{"compound": "C28H32ZnO9", "space_group": "C2", "method": "HSE06+D3", "⟨d_NN⟩ (Zn site, 12-fold coordination) [angstrom]": 2.418}
{"compound": "Ag4Au5Zn", "space_group": "P2/m", "method": "r2SCAN", "⟨d_NN⟩ (Zn site, 12-fold coordination) [angstrom]": 2.832}